Compound; Space group; Case; experiment; Functional; Result
sodium phosphide; Fm-3m; -; Na3P (Na3As type, P63/mmc): formation enthalpy = -32 kcal/mol; DFT (r2SCAN); formation energy -0.4 eV/atom
Mg4GeSiO8; F-43m; temperature: 300; -; Boltzmann equation in PET-MAD, on a structure that the potential relaxed and DFT didn't; "mean lattice thermal conductivity at 300 K by the Boltzmann equation in a learned potential 22.07 W/(m K); lattice thermal conductivity in its best direction at 300 K by the Boltzmann equation in a learned potential 22.07 W/(m K); lattice thermal conductivity in its worst direction at 300 K by the Boltzmann equation in a learned potential 22.07 W/(m K); ratio of the best direction's lattice thermal conductivity to the worst's at 300 K by the Boltzmann equation in a learned potential 1.00; mean lattice thermal conductivity with one isotope of each element at 300 K by the Boltzmann equation in a learned potential 22.78 W/(m K); mean width of the phonons, as a share of their frequency, at 300 K by the Boltzmann equation in a learned potential 0.89 %"